{"compound": "bixbyite indium(III) oxide", "space_group": "Ia-3, No. 206", "system": "nearest-neighbor Ga_In–O_i pair, net charge +2, at the In lattice position having 6 O atoms 2.13 to 2.23 Å away", "method": "r2SCAN", "remark": "such values missed their lab check, which had only other elements", "In 3d core-electron binding energy shift ΔCEBE referenced to defect-free bulk (initial-state model, mean of 2 atoms at a distance of 3.4 Å from the defect centre) [eV]": 0.97, "In 3d core-electron binding energy shift ΔCEBE referenced to defect-free bulk (initial-state model, mean of 2 atoms at a distance of 3.5 Å from the defect centre) [eV]": 0.61, "In 3d core-electron binding energy shift ΔCEBE referenced to defect-free bulk (initial-state model, mean of 3 atoms at a distance of 3.7 Å from the defect centre) [eV]": 0.71, "initial-state In 3d core-level binding energy shift relative to the pristine crystal for an atom 3.8 Å from the defect center [eV]": 0.68}
{"compound": "a-InGaZnO4", "system": "Zn atom (bonded to 4 O at 1.88 to 2.12 Å), defect-free, melt-quenched sample 7", "method": "HSE06 on r2SCAN geometries", "remark": "such values missed their lab check; a learned potential made the glass", "⁶⁷Zn quadrupolar coupling constant C_Q [MHz]": 31.3}
{"compound": "NiSi (nickel monosilicide)", "space_group": "Pnma, No. 62", "system": "substitutional B (B_Ni) in the off-centre configuration", "method": "PBEsol", "remark": "not checked against measurements", "ΔEf relative to the most stable B site (Ni-rich limit set by E_f = 0 for a native defect) [eV]": 2.99, "ΔEf relative to the most stable B site (Si-rich limit set by E_f = 0 for a native defect) [eV]": 0.00, "E_f − E_f,min for B sites at mid-range chemical potentials [eV]": 0.93}
{"compound": "gaseous ZrCpMe2", "system": "name: (cyclopentadienyl)dimethylzirconium", "method": "ωB97X-D3(BJ)", "zero-point energy EZP [eV]": 4.120}
{"compound": "SiOCH model surface of methylated a-SiO2 (2.8 Si-CH3/nm², 1.4 OH/nm²)", "system": "reaction O-H* + Ta(NMe2)5 → O-Ta(NMe2)4* + HNMe2 (Ta(NMe2)5 = pentakis(dimethylamido)tantalum) at a full inhibitor layer of (dimethylamino)trimethylsilane (bound by SiMe3(NMe2) + H* → SiC3H9* + C2H7N; 0.7 per nm²), A = 1.45 nm², P = 10 Pa", "method": "transition-state theory on HSE06-D3(BJ)//r2SCAN+rVV10", "remark": "not checked against measurements; one patch of a glass that a learned potential made; the slab may have a lower form; with estimated vibrations", "log10 of the net rate per site in s⁻¹ at 150 °C, ignoring competing reactions": -3.5, "log10 of the net rate per site in s⁻¹ at 250 °C, ignoring competing reactions": -3.2, "log10 of the net rate per site in s⁻¹ at 350 °C, ignoring competing reactions": -3.0}
{"compound": "freestanding (211)-oriented antipolar Pbca HfO2 thin film with a thickness of 5 cation layers", "system": "Miller indices referred to a 10.0 × 5.2 × 5.0 Å cell, under -3% biaxial strain, clean surfaces", "method": "r2SCAN on r2SCAN+rVV10 geometries", "remark": "not checked against measurements", "surface energy σ (mean of both faces, relative to the equally strained crystal) [J m-2]": 1.18, "energy with respect to strain-free monoclinic bulk (P21/c) [meV per cation]": 458.0, "bulk energy difference ΔE (equally strained parent crystal minus unstrained monoclinic P21/c) [meV per cation]": 147.1, "vacuum-level difference ΔE_vac between the two sides (absolute value) [eV]": 0.00}
{"compound": "the gas-phase dissociative electron attachment e⁻ + HfCp → Hf + Cp⁻", "method": "CCSD(T)//ωB97X-D3(BJ)", "remark": "not checked against measurements; spin-contaminated; an atom's spin-orbit lowering may be too small", "thermodynamic threshold (T = 0 K) [eV]": 2.56}
{"compound": "amorphous In-Ga-Zn-O (In:Ga:Zn = 1:3:2)", "system": "O atom (bonded to 2 Ga and 2 Zn; to 2 Ga and 1 Zn without the defect; 3.16 Å from the defect) at an O vacancy (charge +2; the missing O was bonded to 2 In and 1 Zn; nearest metals In at 2.2 Å, In at 2.5 Å, Zn at 2.7 Å, Ga at 3.4 Å and Ga at 3.5 Å)", "method": "r2SCAN", "remark": "such values missed their lab check; a learned potential made the glass; includes a lasting rearrangement of the glass", "¹⁷O quadrupole coupling C_Q (eQV_zz/h) [MHz]": 3.48, "EFG asymmetry parameter η": 0.76}
{"compound": "HfZrO4 (HZO)", "space_group": "P2_1, No. 4", "system": "In_Hf center, ordered alloy, elemental reference states for all atomic chemical potentials", "method": "r2SCAN with HSE06 band edges", "remark": "not checked against measurements", "formation energy (EF = Eg/2) [eV]": 6.14, "q minimizing the formation energy E_f(q) at EF = Eg/2 above the VBM [e]": -1}
{"compound": "clean (111) surface of rhodium", "system": "surface Rh atom (bonded to 9 Rh, and to O and C of the adsorbate; level with the adsorbate-free surface's top heavy atom) beside the adsorbed product of the step CoCp(CO)2 → Co(C5H5)(CO)* + CO*, 1.01 nm⁻² coverage", "method": "r2SCAN ΔSCF on r2SCAN+rVV10 geometries", "remark": "its lab check passed, but had no case like this; the product may have lower forms", "EB(Rh 3d5/2) (EF = 0, calibrated to one experimental line) [eV]": 307.04, "XPS chemical shift of Rh 3d5/2 from the substrate component [eV]": -0.18, "Rh 3d5/2 core-level shift excluding final-state screening, relative to the same line of the substrate [eV]": -0.24, "screening component of the substrate-referenced rhodium 3d5/2 binding-energy shift [eV]": 0.06}
{"compound": "WBr4/W(110)", "method": "optB88-vdW//rev-vdW-DF2", "remark": "the same calculation in rev-vdW-DF2 missed its lab check; some starts fell apart, so it may be short-lived", "adsorption energy E_ads (negative = bound) [eV]": -5.68, "ΔEf (vs. W(s), HBr(g), H2(g)) [eV]": -6.13}
{"compound": "one Ru atom adsorbed on two epitaxial Ru monolayers constrained to the in-plane lattice of their Ir(111) substrate", "method": "r2SCAN+rVV10", "remark": "the added element's arrangement is assumed", "shortest interatomic distance to Ru at the equilibrium adsorption site (lowest in energy) [Å]": 2.37, "height above the topmost atom of the clean surface at the most stable adsorption site [Å]": 1.66, "Bader charge at the lowest-energy site [e]": -0.08, "unsigned Hirshfeld spin moment of the adatom in its ground-state adsorption site [Bohr magnetons]": 0.00, "E_hcp − E_fcc [eV]": -0.505}
{"compound": "amorphous In-Zn oxide (In:Zn = 1:1)", "system": "O atom (bonded to 3 In and 1 Zn; 2.76 Å from the defect) at an O vacancy holding two H (charge +2; as one H on metal and a hydroxyl; the missing O was bonded to 4 In; nearest metals In at 2.0 Å, In at 2.1 Å, In at 2.4 Å, In at 2.6 Å and In at 3.5 Å)", "method": "LAK on r2SCAN geometries", "remark": "such values missed their lab check; a learned potential made the glass", "¹⁷O quadrupole coupling C_Q (eQV_zz/h) [MHz]": 1.51}
{"compound": "O at the Σ19 (116)[1-10] symmetric tilt grain boundary in bcc Mo", "system": "one impurity atom per 0.61 nm²", "method": "RPBE", "remark": "the same calculation in r2SCAN missed its lab check", "impurity segregation energy at the preferred site with respect to an interstitial position in bulk Mo (negative = exothermic) [eV]": -2.53}
{"compound": "Al4La", "space_group": "I4/mmm, No. 139", "system": "r2SCAN lattice parameters and atomic positions", "method": "HSE06 + Boltzmann transport with a constant relaxation time", "remark": "the same calculation in r2SCAN missed its lab check on Hall coefficients for a constant mean free path", "ordinary RH at 295 K (H ∥ a, low-field limit, negative if electron-like) [×10⁻¹⁰ m³/C]": 3.12, "RH (ordinary, B → 0, B ∥ c, T = 295 K, negative if electron-like) [×10⁻¹⁰ m³/C]": 5.90, "orientation-averaged normal Hall coefficient at 295 K (low field, negative for n-type conduction) [×10⁻¹⁰ m³/C]": 4.05}
{"compound": "amorphous In-Ga-Zn-O (In:Ga:Zn = 2:1:2)", "system": "O vacancy (charge +1; the missing O was bonded to 3 In; nearest metals In at 2.1 Å, In at 2.2 Å, In at 2.6 Å, In at 3.3 Å and Zn at 3.5 Å)", "method": "HSE06 on r2SCAN geometries", "remark": "not checked against measurements; a learned potential made the glass; this form is never the stable one in HSE06", "overall ESR hyperfine broadening from In, Ga and H nuclei (standard deviation σ) [mT]": 339.0, "RMS field spread σB of the whole In, Ga and H EPR hyperfine pattern about its center of gravity (largest single-nucleus contribution excluded) [mT]": 46.0, "PR_spin (fraction of cell, ≈160 atoms)": 0.039}
{"compound": "Cl abstraction from Cp2ScCl* by AlH3* yielding Cp2Sc* and AlH3Cl* on the Al/Sc termination of Al3Sc(111)", "method": "rev-vdW-DF2", "remark": "this method puts whole depositions too far uphill", "ΔEr (each adsorbed species calculated separately) [eV]": 0.40}
{"compound": "isolated neutral V–Te atom pair", "system": "lowest state found, E(AB) − E(A) − E(B)", "method": "scalar-relativistic MP2", "remark": "not checked against measurements", "interatomic potential at 1.5 Å [eV]": 19.90, "interatomic potential at 1.6 Å [eV]": 12.02, "interatomic potential at 1.8 Å [eV]": 2.956, "interatomic potential at 2 Å [eV]": -0.997, "interatomic potential at 2.2 Å [eV]": -2.397}
{"compound": "the aqueous equilibrium [B(OH)4]⁻ + C3H4O4 ⇌ [B(C3H2O4)(OH)2]⁻ + 2 H2O", "system": "ligand, in any protonation state: malonate", "method": "ωB97M-V/C-PCM//B3LYP-D4 with no outer waters", "remark": "not checked against measurements, and ωB97M-V/SMD's mean absolute error on binding constants is 8.1 log units", "base-10 logarithm of the equilibrium constant at 25 °C": 14.0}
{"compound": "GeS2 (amorphous)", "system": "one Ar atom, at one supercell's bottleneck, with a closest Ar–S contact of 3.23 Å and its centre 2.17 Å from the nearest atom of the empty host", "method": "r2SCAN on r2SCAN+rVV10 geometries", "remark": "not checked against measurements; a learned potential made the glass; the top is approximate, as no saddle converged", "activation energy of permeability (peak of the lowest-barrier path across the glass, gas-phase reference) [eV]": 0.78, "diffusion activation energy ED (maximum along the most favourable pathway through the glass, measured from the most stable site) [eV]": 0.67}
{"compound": "gas-phase reaction Pt(MeCp)(CH3)3 → Pt(MeCp)(CH3)2 + CH3", "method": "CCSD(T)//PBE0-D3(BJ)", "remark": "not checked against measurements", "ΔH_rxn at 298 K [kJ mol⁻¹]": 226.8}
{"compound": "[Ti(C6H11NO4)(OH)2] in water", "system": "distorted octahedral, singlet, ligand bound by 1 alcohol O, 1 alcohol OH, 1 amine N and 1 carboxyl O, protonated at coordinated alcohol O; ligand, in any protonation state: bicinate", "method": "B3LYP-D4/C-PCM with no outer waters", "r(O–H) for the most positive H [Å]": 0.971, "zero-point vibrational energy (ZPVE) [kJ mol⁻¹]": 547.8, "CN(Ti)": 6}
{"compound": "LaRh3Si2", "space_group": "P6/mmm", "system": "r2SCAN structure", "method": "r2SCAN+SOC + Boltzmann transport with a constant mean free path", "remark": "not checked against measurements", "transverse ordinary magnetoresistance Δρ/ρ0 (three-axis mean, B × mean free path = 100 T·nm) [%]": 1.3, "transverse ordinary magnetoresistance Δρ/ρ0 (three-axis mean, B × mean free path = 1000 T·nm) [%]": 26, "orbital LMR at B × MFP = 100 T nm (mean of three axes) [%]": 0.60, "orbital LMR at B × MFP = 1000 T nm (mean of three axes) [%]": 12}
{"compound": "Ca-Zr co-doped wurtzite Al0.75Sc0.25N with 4.17% Ca and 4.17% Zr on the cation sites", "system": "fully relaxed, one Al32Sc12Zr2Ca2N48 SQS, uniform switching through the layered hexagonal (P6_3/mmc) structure", "method": "PBEsol", "remark": "not checked against measurements", "switching barrier Eb [meV per formula unit]": 71.1, "energy difference between the reversed and initial states at fixed dopant positions [meV per formula unit]": 17.0, "half of the polarisation reversal 2P_s along the c-axis [μC cm⁻²]": 107.7}
{"compound": "Si-N cleavage reaction in the SiN_x wet etch by aqueous HCl (model cluster Si(OH)3-N(SiH3)2)", "system": "adduct-free direct pathway, 1 M etchant as a preformed complex, 3 added explicit waters", "method": "ωB97M-V/SMD//B3LYP-D4", "remark": "this method missed its lab check; the change with temperature is unreliable; ωB97M-V's Si-N barriers are far below those from measured etch rates", "Gibbs energy of activation at 80 °C taken as the largest increase from the reactants or any preceding minimum [kJ mol⁻¹]": 64.0, "log10 of the Eyring rate constant per bond (s⁻¹) at 80 °C and 1 M preassociated etchant": 3.4}
{"compound": "W2N (ditungsten nitride)", "space_group": "R-3m, No. 166", "method": "rev-vdW-DF2", "remark": "not checked against measurements", "formation energy [eV atom⁻¹]": -0.27, "expt.": "W2N (Fm-3m): formation enthalpy = -17 kcal/mol (298 K)"}
{"compound": "Al2O3 (aluminum oxide)", "system": "primary O recoil, corundum structure, PKA coordinated by 4 Al, 190-atom supercell, T = 0 K, recoil away from a neighbor about 3° off that bond axis, 45° from the direction to a bonded neighbor, 60° from the c axis, impact parameter 1.0 Å with the O atom 4.5 Å ahead, single trajectory at a PKA energy of 35.7 eV", "method": "HSE06 on r2SCAN geometries", "remark": "not checked against measurements", "excess energy of the relaxed damaged cell over the undamaged cell [eV]": 11.40}
{"compound": "hexagonal close-packed ruthenium metal", "system": "diffusion of the Al_Ru-V_Ru complex, path: the lowest for long-range travel", "method": "r2SCAN", "remark": "a rival form or path lies close; the same calculation in PBEsol missed its lab check", "lowest eigenvalue of the saddle-point elastic dipole tensor relative to the orientation-averaged ground state (positive for lattice expansion) [eV]": -1.4, "intermediate principal value of the saddle-point elastic dipole tensor relative to the orientation-averaged ground state (positive = expansive) [eV]": 0.2, "highest principal value of the activation elastic dipole tensor (saddle point minus orientation-averaged ground state, positive for expansion) [eV]": 11.6}
{"compound": "the gas-phase reaction AlEt3 → AlEt2 + Et", "method": "a collision-limit estimate on PBE0-D3(BJ)", "remark": "not checked against measurements", "upper bound on log10(k∞/s⁻¹) at 200 °C": -13.5, "upper bound on log10(k∞/s⁻¹) at 300 °C": -7.7, "upper bound on log10(k∞/s⁻¹) at 400 °C": -3.6}
{"compound": "the gas-phase abstraction Zn(C2H5)2 + H → Zn(CH3CH)(C2H5) + H2", "method": "CCSD(T)//ωB97X-D3(BJ)", "remark": "the same calculation in ωB97M-V missed its lab check on activation energies; its basis overbinds saddles with such heavy atoms, so the barrier is probably too low", "doublet TS enthalpy relative to isolated reactants (T = 298 K) [kJ mol⁻¹]": 21.2}
{"compound": "antipolar orthorhombic (Pbca) ZrO2 with Ce on 6.25% of the cation sites", "system": "clamped to the polar phase's (111) plane at 0% biaxial strain, in its own lowest orientation, one quasi-random Zr30Ce2O64 cell", "method": "LDA", "remark": "not checked against measurements", "smallest pseudocubic lattice constant [Å]": 5.029, "pseudocubic lattice parameter bpc, with apc ≤ bpc ≤ cpc [Å]": 5.055, "largest of the three pseudocubic cell lengths [Å]": 5.224}
{"compound": "the reaction Ta(HI)NI2* → TaNI2* + HI* on N-terminated ε-TaN(10-11)", "method": "rev-vdW-DF2", "remark": "this method puts whole depositions too far uphill", "ΔEr (each adsorbed species calculated separately) [eV]": -0.62}